First-principles data

Calculations on Mg3Pd5AuZn3 [Imm2] with GGA-PBEsol (remark: doubtful: the cell and its end members may not have kept one structure) yield a mixing enthalpy with respect to I4/mmm MgPd₂Zn and I4/mmm MgAu₂Zn of 1.765 meV atom⁻¹.
With HSE, we obtain for monoclinic Sn₈Rh₄LaCa₃ [Cm, no. 8] a formation energy per atom of -0.80 eV atom⁻¹.
Calculations on a neutral As vacancy in Ba2Mn2As2O [C2/m] (28-atom cell) with PBEsol+DMFT yield a maximum long-time d-shell magnetic moment in the paramagnetic phase of 4.739 μB and a largest unscreened (instantaneous) d-shell local moment of 4.769 μB.
Calculations on tetragonal Ga₂NbV₂ [P4/mbm, no. 127] with HSE yield a formation energy per atom of -0.25 eV atom⁻¹.
With r²SCAN+rVV10, we obtain for a 2D sheet of monoclinic CoSI [C2/m, no. 12] (2-layer) a computed band gap Eg of 0.65 eV.
Calculations on a neutral P-on-Sb antisite (next to 4 In) in In3AlP2Sb2 [Amm2] (32-atom cell) with r²SCANh yield a computed largest energy gap near the Fermi level of 0.851 eV and a computed occupied-unoccupied gap of 0.851 eV.
With r²SCAN, we obtain for rhombohedral cuprous hexafluoroantimonate [R3̄, no. 148] (remark: doubtful) a spin polarisation near the Fermi level of -28.44 %.
With r²SCAN, we obtain for neutral antisite Mo on the W sublattice in tetragonal ordered W₀.₅Mo₀.₅Si [P4mm, no. 99] (32-atom simulation cell) a near-Fermi-level density of states (DOS, window half-width ≈ 0.4 eV) of 0.311 states/eV per atom.
With HSE, we obtain for neutral Ar at an interstitial site in trigonal RbGeO₆I [P312, no. 149] (27-atom simulation cell) a maximum host-atom displacement Δr_max of 0.231 Å.
Calculations on orthorhombic ordered MoS₀.₅Te₁.₅ [Pmm2, no. 25] with DFT-LDA yield a computed largest energy gap near the Fermi level of 0.431 eV and a computed occupied-unoccupied gap of 0.431 eV.
Calculations on a (101̄1)-oriented surface of rhombohedral AlP₃ [R3̄m, no. 166] (10.2-Å-thick slab) with rev-vdW-DF2 yield a conduction band minimum below the vacuum level of 4.26 eV.
With r²SCAN+D4, we obtain for a (100)-oriented surface of orthorhombic silver indium disulfide (7.0-Å-thick slab) a valence band maximum below the vacuum level of 6.09 eV.
Calculations on the (001) surface of Au3Ag4In2 [C2/m] (8.2 Å film) with HSE (remark: doubtful) yield a near-Fermi-level density of states (DOS, window half-width ≈ 0.2 eV) of 0.283 states/eV per atom.
Calculations on substitutional Ca on the Mg site in tetragonal GaAuMg₂Sr [I4mm, no. 107] (1 in every 10 substituted) with GGA-PBEsol yield a substitution energy E_sub of 0.17 eV.
Calculations on a neutral Pt interstitial in hexagonal BiPt₂Sb [P6̄m2, no. 187] (32-atom simulation cell) with GGA-PBEsol yield a near-Fermi-level density of states (DOS, window half-width ≈ 0.4 eV) of 0.497 states/eV per atom.
With optB88-vdW, we obtain for a (110)-oriented surface of monoclinic Ag₂PtBa₄ [C2/m, no. 12] (9.0-Å-thick slab) a computed band gap Eg of 0.00 eV.
With DD-r²SCANH, we obtain for substitutional Ni on the Hf site in 1T-hafnium(IV) sulfide (1 in every 9 substituted) a computed largest energy gap near the Fermi level of 1.279 eV and a computed occupied-unoccupied gap of 1.279 eV. As measured, undoped HfS2 (P-3m1) has a band gap of 1.96 eV.
Calculations on a neutral vacancy on the Sc sublattice in tetragonal Zn₂ScGe [P4/mmm, no. 123] (32-atom simulation cell) with GGA-PBEsol yield a near-Fermi-level density of states (DOS, window half-width ≈ 0.4 eV) of 0.328 states/eV per atom.
With rev-vdW-DF2, we obtain for a neutral Ga vacancy (site 3 of 3) in Sc2RhGa8 [Cmmm] (33-atom cell) a near-Fermi-level density of states (DOS, window half-width ≈ 0.4 eV) of 0.367 states/eV per atom.
With r²SCAN, we obtain for hexagonal CoIrTi [P6₃/mmc, no. 194] a calculated density of 12.74 g/cc, a mean NN distance of 2.469 Å and an average distance between Ti and its 11 nearest neighbours of 2.617 Å.
Calculations on substitutional Au on the W site in β-tungsten diphosphide (doped with 12.5% gold) with HSE (remark: doubtful: the average over energy may be far from the value at the Fermi level itself, and can even change the other way) yield a near-Fermi-level density of states (DOS, window half-width ≈ 0.4 eV) of 0.166 states/eV per atom.
Calculations on InGa2B2P5 [R3m] with PET-OMAD-S+D3(BJ) (machine-learned potential) yield an elastic modulus C44 of 49.60 GPa, a ν_VRH of 0.271, a Vickers hardness (empirical model) of 7.937 GPa, a vL (polycrystal) of 6.285 km/s, a vt (polycrystal) of 3.523 km/s and a Debye temperature derived from elastic moduli of 455.0 K.
With GGA-PBEsol, we obtain for the (100) surface of PrCrO4 [I41/amd] (10.8 Å film) an E_surf of 0.46 J/m^2.
Calculations on monoclinic aluminium monosulfide [C2/m, no. 12] with r²SCAN+D3(BJ) (remark: doubtful) yield a c of 9.543 Å and a cell angle beta (conventional cell) of 107.1 degrees.
With vdW-DF3-opt1, we obtain for a (112̄0)-oriented surface of rhombohedral Zn₃BeSe₄ [R3m, no. 160] (9.7-Å-thick slab) a conduction band minimum below the vacuum level of 3.96 eV.
With HSE, we obtain for substitutional Ag on the Sn site in ilmenite-type zinc tin trioxide (1 in every 8 substituted) (remark: doubtful: it includes the strain energy of another functional's geometry) a substitution energy E_sub of 7.69 eV.
Calculations on cubic Ga₂ScLa [Fm3̄m, no. 225] with DFT-LDA (remark: doubtful: it includes the strain energy of another functional's geometry) yield a formation energy per atom of -0.54 eV atom⁻¹.
Calculations on a (101)-oriented surface of tetragonal AuFe₂Zr₃ [P4/mmm, no. 123] (5.9-Å-thick slab) with EAM (force field) yield an E_surf of 1.91 J/m^2.
With vdW-DF-C09, we obtain for a neutral vacancy on the Ga sublattice (site 5 of 8) in triclinic Ga₈Te₂Se₃S₃ [P1, no. 1] (pure-element reservoirs, 32-atom supercell) (remark: doubtful: it includes the strain energy of another functional's geometry) a formation energy of 2.15 eV.
Calculations on a neutral vacancy on the Li sublattice (site 1 of 3) in monoclinic NbLi₅O₅ [C2/c, no. 15] (pure-element reservoirs, 44-atom supercell) with r²SCAN yield a formation energy of 4.84 eV.
With HSE, we obtain for a (110) film of WRu3Al2 (about 8 Å thick ({110} on the underlying cubic axes), with Ga for the outermost Al) a computed band gap Eg of 0.00 eV.
Calculations on substitutional La on the Ta site (6-fold site) in hexagonal AlTa₄C₃ [P6₃/mmc, no. 194] (doped with 4.17% lanthanum) with r²SCAN yield a length of lattice vector a of 3.146 Å, a c of 24.39 Å, a mean dopant–neighbour distance over the 6 closest atoms of 2.428 Å and a lattice volume change on a per-atom basis of 2.364 %.